The (001) facet of NbVSi [Pnma, no. 62] (11.8 Å film) was studied in HSEsol, where its work function equals 4.17 eV. The (11-20) facet of Hf2CBi [P6_3/mmc, no. 194] (6.8 Å film) was studied in HSE06 hybrid DFT, where its work function equals 3.96 eV. The (001) facet of MnAu5Cu6 [Immm, no. 71] (17.8 Å film) was studied in r2SCAN meta-GGA, where its work function equals 4.72 eV. A thin (111)-oriented layer of Hf2Co6B (about 9 Å thick (on the ordered crystal's own axes), with Fe for the outermost Co) was studied in HSE06 hybrid DFT (remark: doubtful), where its work function equals 4.49 eV.